First-principles data

| Formula | Functional | Remark | 0 K thermochemical limit for the reaction [eV] |
|---|---|---|---|
| the gas-phase dissociative ionization e⁻ + COF2 → CF2 + O⁺ + 2 e⁻ | ωB97M-V//ωB97X-D3(BJ) | not checked against measurements | 20.52 |